- amorphous 10:1:1 indium-gallium-zinc oxide, O atom (bonded to 3 In and 1 Ga at 1.91 to 2.30 Å), defect-free, quenched sample 6: DFT-r2SCAN (remark: such values missed their lab check; a learned potential made the glass) electric quadrupole coupling constant C_Q of the O-17 nucleus 3.35 MHz, asymmetry parameter η of the electric field gradient tensor 0.83
- amorphous 2:1:3 indium-gallium-zinc oxide, O atom (bonded to 2 In and 2 Zn; 3.60 Å from the defect) at interstitial H (charge -1; as H on metal; nearest metals Zn at 1.5 Å, Zn at 1.8 Å, Zn at 1.9 Å, Zn at 2.9 Å and Zn at 3.4 Å): DFT-r2SCAN (remark: such values missed their lab check; a learned potential made the glass; usually not the lowest form at this charge; includes a lasting rearrangement of the glass) electric quadrupole coupling constant C_Q of the O-17 nucleus -1.90 MHz, asymmetry parameter η of the electric field gradient tensor 0.70